Simulation summary

La5RuTe4 in I4/m by r2SCAN+rVV10 => wavelength at the reflectance minimum 510 nm, reflectance at the dip 28 %
TlTaO4 in P2/c by r2SCAN => E_form -2.2 eV per atom
monoclinic Ca₂Mg₃Au₂ in C2/m by r2SCAN => E_form -0.6 eV per atom
monoclinic Ba₃SrPt in C2/m by r2SCAN+rVV10 => density of states at the Fermi energy 0.64 per eV per atom
monoclinic Y₂Sc in Cm by r2SCAN => elastic stiffness C11 82.9 GPa, elastic stiffness C12 21.3 GPa, elastic stiffness C13 23.6 GPa, elastic stiffness C22 85.5 GPa, elastic stiffness C23 29.5 GPa, elastic stiffness C33 82.7 GPa
hexagonal YPt₆B₂ in P6/mmm by r2SCAN => interband ε2 at 0.5 eV 43, interband ε2 at 0.75 eV 17, interband ε2 at 1 eV 23, interband ε2 at 1.25 eV 22, interband ε2 at 1.5 eV 20, interband ε2 at 2 eV 17
tetragonal YRuAsO in P4/nmm by r2SCAN => nearest-neighbour Y–O distance 2.26 Å, nearest-neighbour Ru–As distance 2.41 Å
orthorhombic LaCu₃Si in Cmcm by r2SCAN => Drude plasma frequency 3.56 eV, rms Fermi velocity ⟨v_F²⟩^(1/2) 4.41 ×10⁵ m/s, ρλ 18.3 ×10⁻¹⁶ Ω m², ωp,min 3.30 eV, largest intraband plasma frequency 3.70 eV, resistivity–mean free path product along the best axis 16.9 ×10⁻¹⁶ Ω m²
monoclinic Fr₂SnTeS₂ in C2/m by r2SCAN+rVV10 => average Bader volume of Fr 45.3 Å3, average Bader volume of Sn 21.2 Å3, average Bader volume of Te 54.5 Å3, average Bader volume of S 38.2 Å3
trigonal TlRuTeO₆ in P312 by r2SCAN => electric field gradient Vzz at Te 4.79 ×10²¹ V/m², Te-site field-gradient asymmetry parameter 0.12, electric field gradient Vzz at O 8.56 ×10²¹ V/m², O-site field-gradient asymmetry parameter 0.94, absolute value of the nuclear quadrupole coupling constant of oxygen 5.30 MHz, highest O NQR frequency 1.41 MHz
triclinic Zn₇Mo₆O₂₄ in P1̄ by r2SCAN+U => elastic stiffness C45 3.2 GPa, elastic stiffness C46 -2.1 GPa, elastic stiffness C56 0.7 GPa
Na2LaYF8 in I-4m2 by r2SCAN => nearest-neighbour Y–F distance 2.29 Å, nearest-neighbour La–F distance 2.41 Å, nearest-neighbour Na–F distance 2.43 Å
cubic Rb₂SiBr₆ in Fm3̄m by r2SCAN+rVV10 => Rb 4p orbital occupancy per atom 6.0, centroid of the occupied Rb 4p PDOS (E_VBM = 0) -9.39 eV, Si 3p orbital occupancy per atom 2.2, Br 4p orbital occupancy per atom 5.4, centroid of the occupied Br 4p PDOS (E_VBM = 0) -1.69 eV
Sc3ZrO in P4/mmm by r2SCAN => mean atomic volume 19 Å3/atom
trigonal TlU(AsO₄)₂ in P3̄m1 by r2SCAN+U => unsigned on-site spin magnetic moment (U, w/ SOC) 0.82 μ_B, total spin moment (SOC included) 0.93 μB per formula unit
monoclinic Ti₄CoNiP₂ in Pm by r2SCAN => nearest-neighbour Ni–P distance 2.23 Å, nearest-neighbour Co–P distance 2.26 Å, nearest-neighbour Ti–Co distance 2.45 Å, nearest-neighbour Ti–P distance 2.53 Å
orthorhombic Mg₃PtAu in Fmmm by r2SCAN => interband ε2 at 3 eV 6.9, interband ε2 at 5 eV 4.2
cubic ScHfIrZn in F4̄3m by r2SCAN => wavelength at the reflectance minimum 520 nm, reflectance at the dip 33 %
tetragonal RhIr₅ in P4/mmm by r2SCAN => volume-normalized absorption cross section of a small nanosphere in water (400–700 nm) 6.7 μm²/μm³, volume-normalized absorption cross section of a small nanosphere in water (700–1350 nm) 1.8 μm²/μm³
rhombohedral zirconium(IV) selenide in R3̄m by r2SCAN+rVV10 => splitting of the top two valence bands 0.00 eV
Ba2H2O in Ibam by r2SCAN+rVV10 => absolute value of the nuclear quadrupole coupling constant of oxygen 0.842 MHz, highest O NQR frequency 0.247 MHz, electric field gradient Vzz at H 0.098 ×10²¹ V/m², H-site field-gradient asymmetry parameter 0.32, absolute value of the nuclear quadrupole coupling constant of hydrogen 0.0068 MHz, highest H NQR frequency 0.0057 MHz
monoclinic PbAcO₂I in P2₁/m by r2SCAN+rVV10 => density-of-states mass of conduction electrons 0.58 m_0, electron effective density of states (Nc) at room temperature 1.1e+19 cm⁻³, spacing of the two lowest CBs 0.66 eV, hole effective mass mh* 2.6 m_0, hole DOS mass mdh 3.4 m_0, valence band effective density of states Nv at room temperature 1.6e+20 cm⁻³
Ba3YU2O9 in Cm by r2SCAN+U => me* 18.00 m_0
Ba2PF in P3m1 by r2SCAN+rVV10 => Ba 5p orbital occupancy per atom 6.0, centroid of the occupied Ba 5p PDOS (E_VBM = 0) -12.65 eV, P 3p orbital occupancy per atom 4.8, centroid of the occupied P 3p PDOS (E_VBM = 0) -0.33 eV, F 2p orbital occupancy per atom 5.7, centroid of the occupied F 2p PDOS (E_VBM = 0) -5.08 eV
rhombohedral La₂Ru₃Ge in R3̄m by r2SCAN => resistivity–mean free path product along the worst axis 17.5 ×10⁻¹⁶ Ω m²
tetragonal La₂Au₄Zn₃Ge in P4̄m2 by r2SCAN => reflectance at 450 nm 57 %, reflectance at 550 nm 64 %, reflectance at 633 nm 64 %, reflectance at 650 nm 63 %
monoclinic RbBiO₂ in C2/c by r2SCAN => density-of-states mass of conduction electrons 1.0 m_0, electron effective density of states (Nc) at room temperature 2.6e+19 cm⁻³, spacing of the two lowest CBs 1.27 eV, hole effective mass mh* 1.9 m_0, hole DOS mass mdh 2.5 m_0, valence band effective density of states Nv at room temperature 9.7e+19 cm⁻³
orthorhombic Ca₃Ag₂ in Immm by r2SCAN => reflectance at 450 nm 66 %, reflectance at 550 nm 73 %, reflectance at 633 nm 77 %, reflectance at 650 nm 78 %
Cs3F2 in I41md by HSE06 => calculated Eg 0.0 eV
rhombohedral YCu₂Au₄Al in R3̄m by r2SCAN => mean Bader effective charge QB of Y 1.88 e, mean Bader effective charge QB of Cu 0.23 e, mean Bader effective charge QB of Au -1.07 e, mean Bader effective charge QB of Al 1.95 e
triclinic C₁₂H₁₂Cl₂CuN₂O₁₀ in P1̄ by r2SCAN+rVV10 => nearest-neighbour H–O distance 0.97 Å, nearest-neighbour H–C distance 1.08 Å, nearest-neighbour N–C distance 1.32 Å, dNN(C–C) 1.36 Å, nearest-neighbour O–Cl distance 1.44 Å, nearest-neighbour N–Cu distance 1.96 Å
triclinic Cu₃Fe₄V₆O₂₄ in P1 by r2SCAN+U shifted to the HSE06 gap => direct absorption edge (α = 1 μm⁻¹) 3.37 eV, calculated offset of the absorption onset above the band gap 0.10 eV, direct absorption edge (α = 10 μm⁻¹) 3.56 eV, direct contribution to the absorption coefficient at 589 nm 0.00 per μm, η_max of an ideal 0.5 μm thick solar cell (direct transitions only) 1.6 %